- monoclinic As2Te3(001) on a rhombohedral RbDyS2(0001) substrate: r2SCAN+rVV10 with HSE06 band edges (remark: 4f levels left out) valence offset (film less substrate) -0.417 eV, conduction offset (film less substrate) -2.89 eV
- cubic Ca3SnO(110) on a trigonal SiO2(10-11) substrate, lattice match 2: r2SCAN+rVV10 with HSE06 band edges valence offset (film less substrate) 6.06 eV, conduction offset (film less substrate) -1.56 eV
- monoclinic ZnSiO3(100) on a TiO2(101) [P4_2/mnm] substrate: r2SCAN+rVV10 with HSE06 band edges valence offset (film less substrate) -1.41 eV, conduction offset (film less substrate) 0.761 eV
- rhombohedral InSe(0001) on a cubic Mg2Sn(111) substrate: r2SCAN+rVV10 with HSE06 band edges valence offset (film less substrate) -1.56 eV, conduction offset (film less substrate) -0.480 eV
- cubic InSb(110) on an orthorhombic MoO3(100) substrate: r2SCAN+rVV10 with HSE06 band edges valence offset (film less substrate) 2.97 eV, conduction offset (film less substrate) -0.150 eV
- monoclinic Al2O3(100) on a tetragonal BaTiO3(100) substrate: r2SCAN+rVV10 with HSE06 band edges valence offset (film less substrate) 0.0403 eV, conduction offset (film less substrate) 3.39 eV
- R-3m Sr3P2O8(0001) on P63mc BeO(0001)A: r2SCAN+rVV10 with HSE06 band edges valence offset (film less substrate) -1.19 eV, conduction offset (film less substrate) -3.25 eV
- tetragonal PrSF(001) on a tetragonal Ca2ZnN2(001) substrate: r2SCAN+rVV10 with HSE06 band edges (remark: 4f levels left out) valence offset (film less substrate) -2.26 eV, conduction offset (film less substrate) -1.78 eV
- tetragonal BaTiO3(100) on a rhombohedral AgScO2(01-12) substrate: r2SCAN+rVV10 with HSE06 band edges valence offset (film less substrate) -1.10 eV, conduction offset (film less substrate) -1.34 eV
- hexagonal AlN(10-10) on an orthorhombic BeSiN2(010) substrate: r2SCAN+rVV10 with HSE06 band edges valence offset (film less substrate) 0.0145 eV, conduction offset (film less substrate) -0.844 eV
- trigonal HfSe2(0001) on a hexagonal GaN(0001)A substrate: r2SCAN+rVV10 with HSE06 band edges valence offset (film less substrate) 2.58 eV, conduction offset (film less substrate) 0.383 eV
- Pm-3m RbHgF3(110) on I-42d CuInSe2(110): r2SCAN+rVV10 with HSE06 band edges valence offset (film less substrate) -1.40 eV, conduction offset (film less substrate) 0.0815 eV